First-principles data

[DFT-r2SCAN] Ca3La2Si4 [P21/c]: elastic constant (C46) = -2.0 GPa
[r2SCAN+rVV10] ZnBeTe2 [Pna21]: elastic constant (C44) = 26.9 GPa, elastic constant (C55) = 26.5 GPa, elastic constant (C66) = 32.8 GPa
[DFT-r2SCAN] VCoCuAl [F-43m]: elastic constant (C11) = 208 GPa, elastic constant (C12) = 145 GPa, elastic constant (C44) = 111 GPa
[DFT-r2SCAN] La2Ni2Zn [Cmmm]: elastic constant (C44) = 23.0 GPa, elastic constant (C55) = 24.1 GPa, elastic constant (C66) = 24.6 GPa
[DFT-r2SCAN] V2Au [C2/m]: elastic constant (C46) = -1.3 GPa
[DFT-r2SCAN] Sr2Ca2Zn3 [R-3m]: elastic constant (C11) = 47.9 GPa, elastic constant (C12) = 15.2 GPa, elastic constant (C13) = 13.8 GPa, elastic constant (C33) = 36.2 GPa, elastic constant (C44) = 14.9 GPa, elastic constant (C14) = 1.3 GPa
[DFT-r2SCAN] Ca2MgIr4Ge3 [P-4m2]: elastic constant (C11) = 199 GPa, elastic constant (C12) = 90.5 GPa, elastic constant (C13) = 116 GPa, elastic constant (C33) = 200 GPa, elastic constant (C44) = 43.6 GPa, elastic constant (C66) = 69.5 GPa
[DFT-r2SCAN] BaIr2In5 [Immm]: elastic constant (C11) = 84.8 GPa, elastic constant (C12) = 56.1 GPa, elastic constant (C13) = 32.9 GPa, elastic constant (C22) = 122 GPa, elastic constant (C23) = 58.8 GPa, elastic constant (C33) = 85.1 GPa